As vacancy close to the GaAs(110)/HfO2 interface, 7.1 Å into the GaAs from interface 1, the upper (110) face of GaAs against HfO2, site bonded to 4 Ga; hybrid DFT (HSE06) (remark: one site in one model; this method missed its lab check); thermodynamic charge-state transition energy (+1/-1) from the valence band top of GaAs 0.64 eV; trap depth below the GaAs conduction band edge, +1/-1 transition 0.61 eV; (+1/-1) charge transition level above the a-HfO2 VBM 4.04 eV; E_CBM(a-HfO2) − ε(+1/-1) 1.52 eV
V_Ga close to the interface of Al2O3 on the Ga-terminated (001) face of GaAs, 0.1 Å from interface 1 toward the GaAs bulk, top cation-terminated (001) GaAs/Al2O3 boundary, bonds to 2 As + 3 O; DFT (r2SCAN) (remark: one site in one model; a metastable level in HSE06; includes a wider rearrangement of the stack; not converged with the cell's size; the same calculation in HSE06 missed its lab check); thermodynamic charge-state transition energy (-1/-2) from the valence band top of GaAs 0.58 eV; thermodynamic charge-state transition energy (-2/-3) from the valence band top of GaAs 0.38 eV